Computed values

tetragonal LiMnSb (P4/nmm, #129); r2SCAN+rVV10; DOS effective mass of electrons mde 3.47 m_0; lightest principal electron mass 1.27 m_0; electron effective mass in the heaviest direction 2.17 m_0; vertical energy gap from the conduction band edge to the next band up 0.00 eV; DOS effective mass md* for holes 2.86 m_0; effective hole mass mh* along the direction of smallest mass 0.73 m_0
orthorhombic rubidium bismuth molybdate (Pccm, #49); DFT-r2SCAN; DOS effective mass of electrons mde 4.30 m_0; lightest principal electron mass 0.54 m_0; vertical energy gap from the conduction band edge to the next band up 0.25 eV; DOS effective mass md* for holes 1.98 m_0; effective hole mass mh* along the direction of smallest mass 0.48 m_0; energy separation to the next band at the valence band maximum 0.59 eV
trigonal In5Se5Br3 (P3m1, #156); r2SCAN+rVV10; DOS effective mass of electrons mde 0.21 m_0; lightest principal electron mass 0.17 m_0; electron effective mass in the heaviest direction 0.40 m_0; vertical energy gap from the conduction band edge to the next band up 0.65 eV; DOS effective mass md* for holes 4.91 m_0; effective hole mass mh* along the direction of smallest mass 2.99 m_0
monoclinic CaGeI4 (P21/m, #11); r2SCAN+rVV10; DOS effective mass of electrons mde 2.36 m_0; lightest principal electron mass 0.24 m_0; electron effective mass in the heaviest direction 46.67 m_0; vertical energy gap from the conduction band edge to the next band up 0.26 eV; DOS effective mass md* for holes 5.12 m_0; effective hole mass mh* along the direction of smallest mass 1.08 m_0